Computed values

tetragonal Ga2SiTe (space group I-42d), neutral tellurium monovacancy
functional: r²SCAN+rVV10
change in net magnetic moment per vacancy: 0.00 μB

trigonal K4Hf5O12 (space group P-3m1), neutral oxygen monovacancy
functional: r2SCAN meta-GGA
change in net magnetic moment per vacancy: 0.00 μB

trigonal ordered Mg0.8Cd0.2Se (space group P3m1), neutral selenium monovacancy
functional: r²SCAN+rVV10
change in net magnetic moment per vacancy: 0.00 μB

Li2CdTiO4 (space group P4122), neutral O vacancy
functional: r2SCAN meta-GGA
change in net magnetic moment per vacancy: 0.00 μB

cubic Mn2Ti3O8 (space group P4332), neutral oxygen monovacancy
functional: r2SCAN meta-GGA
change in net magnetic moment per vacancy: 0.00 μB

trigonal CsLu3Cu2Te6 (space group P-3m1), neutral copper monovacancy
functional: r²SCAN+rVV10
change in net magnetic moment per vacancy: 0.00 μB

monoclinic MnIr2 (space group C2/m), neutral manganese monovacancy
functional: r2SCAN meta-GGA
change in net magnetic moment per vacancy: 3.71 μB

columbite-type magnesium niobate, neutral oxygen monovacancy
functional: HSE06 hybrid DFT
change in net magnetic moment per vacancy: 0.00 μB